{"compound": "HfO₂ in the tetragonal P42/nmc phase with 9.38% scandium and 9.38% phosphorus substitution on the cation sublattice", "system": "cell and ions relaxed to zero stress, single Hf₂₆Sc₃P₃O₆₄ SQS cell", "method": "DFT (PBEsol)", "remark": "not checked against measurements; the tetragonal cell is distorted, and is tetragonal only on average; the cell is held, and may deform if free", "average high-frequency dielectric constant ε∞": 4.91}
{"compound": "tetragonal (P42/nmc) Hf₀.₅Zr₀.₅O₂:Ga with Ga at a cation-site fraction of 12.5% and compensating V_O at an O-site fraction of 3.12%", "system": "in-plane lattice fixed to the polar phase's (111) plane at -2% biaxial strain, most stable orientation of this phase, one Hf₁₄Zr₁₄Ga₄O₆₂ special quasirandom structure", "method": "r2SCAN+rVV10", "remark": "not checked against measurements; the tetragonal cell is distorted, and is tetragonal only on average", "average high-frequency dielectric constant ε∞": 4.78}
{"compound": "Hf₀.₅Zr₀.₅O₂ in the tetragonal P42/nmc phase with 6.25% gadolinium and 6.25% tantalum substitution on the cation sublattice", "system": "cell and ions relaxed to zero stress, single Hf₁₄Zr₁₄Gd₂Ta₂O₆₄ SQS cell", "method": "r2SCAN+rVV10", "remark": "not checked against measurements", "average high-frequency dielectric constant ε∞": 4.93}
{"compound": "tetragonal (P42/nmc) HfO2 with Ge on 18.8% of the cation sites", "system": "stress-free, one quasi-random Hf26Ge6O64 cell", "method": "HSE06 hybrid DFT", "remark": "not checked against measurements; the tetragonal cell is distorted, and is tetragonal only on average", "average high-frequency dielectric constant ε∞": 4.27}
{"compound": "tetragonal (P42/nmc) Hf0.5Zr0.5O2 with Ge on 6.25% of the cation sites and uncompensated vacancies on 1.56% of the O sites", "system": "stress-free, one quasi-random Hf15Zr15Ge2O63 cell", "method": "r2SCAN+rVV10", "remark": "not checked against measurements; the tetragonal cell is distorted, and is tetragonal only on average", "average high-frequency dielectric constant ε∞": 4.93}
{"compound": "Hf₀.₂₅Zr₀.₇₅O₂ (Pca2₁) doped with Ge at 3.12% of the cation sublattice", "system": "cell and ions relaxed to zero stress, single Zr₂₄Hf₇GeO₆₄ SQS cell", "method": "DFT-LDA", "remark": "not checked against measurements", "average high-frequency dielectric constant ε∞": 5.40}
{"compound": "monoclinic Hf₀.₅Zr₀.₅O₂, space group P21/c, doped with manganese (9.38% of cation sites) and containing 4.69% compensating oxygen vacancies", "system": "cell and ions relaxed to zero stress, single Zr₁₅Hf₁₄Mn₃O₆₁ SQS cell", "method": "r2SCAN+rVV10", "remark": "not checked against measurements", "average high-frequency dielectric constant ε∞": 4.67}
{"compound": "vacancy-compensated P42/nmc HfO₂ with 12.5 cation% Y and 3.12% of the O sites empty (dopants filling adjacent cation layers in sequence, layer normal along c of the polar phase)", "system": "fully relaxed Hf₂₈Y₄O₆₂ supercell", "method": "HSE06 hybrid DFT", "remark": "not checked against measurements; the tetragonal cell is distorted, and is tetragonal only on average", "average high-frequency dielectric constant ε∞": 4.32}
{"compound": "monoclinic (P21/c) ZrO2 with Al on 3.12% of the cation sites, Ga on 3.12% of the cation sites and compensating vacancies on 1.56% of the O sites", "system": "stress-free, one quasi-random Zr30AlGaO63 cell", "method": "HSE06 hybrid DFT", "remark": "not checked against measurements", "average high-frequency dielectric constant ε∞": 4.43}
{"compound": "monoclinic HfO₂, space group P21/c, doped with cobalt (6.25% of cation sites) and containing 3.12% compensating oxygen vacancies", "system": "cell and ions relaxed to zero stress, single Hf₃₀Co₂O₆₂ SQS cell", "method": "DFT (PBEsol)", "remark": "not checked against measurements", "average high-frequency dielectric constant ε∞": 5.00}
{"compound": "tetragonal (P42/nmc) Hf₀.₇₅Zr₀.₂₅O₂:Al with Al at a cation-site fraction of 12.5% and compensating V_O at an O-site fraction of 3.12%", "system": "cell and ions relaxed to zero stress, single Hf₂₁Zr₇Al₄O₆₂ SQS cell", "method": "DFT-LDA", "remark": "not checked against measurements; the tetragonal cell is distorted, and is tetragonal only on average", "average high-frequency dielectric constant ε∞": 4.98}
{"compound": "monoclinic (P21/c) HfO2 with Ti on 18.8% of the cation sites", "system": "stress-free, one quasi-random Hf26Ti6O64 cell", "method": "DFT (PBEsol)", "remark": "not checked against measurements", "average high-frequency dielectric constant ε∞": 5.36}
{"compound": "monoclinic HfO₂, space group P21/c, doped with indium (18.8% of cation sites) and containing 4.69% compensating oxygen vacancies", "system": "cell and ions relaxed to zero stress, single Hf₂₆In₆O₆₁ SQS cell", "method": "DFT (PBEsol)", "remark": "not checked against measurements", "average high-frequency dielectric constant ε∞": 4.82}
{"compound": "silicon-doped Pca2_1 ZrO₂ (6.25% of cation sites) with the dopants filling neighbouring cation planes perpendicular to the polar c axis successively", "system": "fully relaxed Zr₃₀Si₂O₆₄ supercell", "method": "DFT (PBEsol)", "remark": "not checked against measurements", "average high-frequency dielectric constant ε∞": 5.38}
{"compound": "P42/nmc Hf₀.₅Zr₀.₅O₂ containing 12.5 cation% Gd, 6.25 cation% Ce and compensating vacancies on 3.12% of O sites", "system": "cell and ions relaxed to zero stress, single Hf₁₃Zr₁₃Gd₄Ce₂O₆₂ SQS cell", "method": "DFT (PBEsol)", "remark": "not checked against measurements; the tetragonal cell is distorted, and is tetragonal only on average; nearer to cubic than to tetragonal", "average high-frequency dielectric constant ε∞": 5.42}
{"compound": "polar orthorhombic (Pca21) HfO2 with Si on 3.12% of the cation sites and Ti on 3.12% of the cation sites", "system": "stress-free, one quasi-random Hf30SiTiO64 cell", "method": "DFT (PBEsol)", "remark": "not checked against measurements", "average high-frequency dielectric constant ε∞": 5.17}